According to hybrid DFT (HSE06), a Bi_Ta center in Ba3Ta4O12 [Im-3m] (1 of 8 replaced) has a substitution energy of 5.1 eV.

At the DFT (PBEsol) level, a neutral V_Ge center in Ir3Ge [I4/mcm] (supercell of 32 atoms) shows a density of states within about 0.4 eV of the Fermi level of 0.840 states/eV per atom.

At the hybrid DFT (HSE06) level, Mg4La2AuAg [Amm2] shows a theoretical band gap of 0.0 eV.

At the DFT (PBEsol) level, a (10-10) slab of LiLaAg2P2 [P-3m1] (14.8 Å thick layer) shows an electron affinity of 4.5 eV.

According to DFT (r2SCAN), Ba3LaSn2O9 [P-3m1] has a density of states within about 0.4 eV of the Fermi level of 0.692 states/eV per atom.

According to DFT-LDA, Fe6Co2Pd3Ni [P4mm] has a density of states within about 0.4 eV of the Fermi level of 0.985 states/eV per atom, a spin polarisation near the Fermi level of -48.90 % and a largest spin moment on one atom of 2.787 μB.

At the PET-OMAD-S (machine-learned potential) level, Hg2Zn3SeS3Te [Pm] shows a bulk modulus of 58 GPa.

According to DFT (r2SCAN), a (010) slab of Sr3Ga4 [Immm] (9.4 Å thick layer) has a surface energy of 0.8 J/m2.

At the DFT (PBEsol) level, the (010) surface of In2Al [Fddd] (9.7 Å film) shows a surface energy of 0.6 J/m2.

According to DFT (r2SCAN), a neutral V_Ni center (site 4 of 9) in Fe3Co3PdNi9 [Pm] (32-atom supercell, referenced to the pure elements) has a formation energy of 1.5 eV.

According to PET-OMat-S+D3(BJ) (machine-learned potential), Na2ScSbSe2S2 [P2/m] has a shear modulus (Hill average) of 30.48 GPa, a Young's modulus (Hill average) of 75.21 GPa, a highest zone-centre vibration of the computed cell of 274.8 cm⁻¹, an energy of mixing from Na2ScSbSe4 and Na2ScSbS4 in the P2/m structure of 14.73 meV/atom, a Poisson's ratio (Hill average) of 0.234 and a longitudinal speed of sound in a polycrystal of 4.647 km/s.

According to hybrid DFT (HSE06), a Cu_In center in corundum-type In2O3 [R-3c] (x_Cu = 25%) has a lattice constant a of 5.362 Å, a lattice constant c of 14.21 Å, a mean distance from the doped site to its 6 nearest neighbours of 2.016 Å and a change in volume per atom of -7.006 %.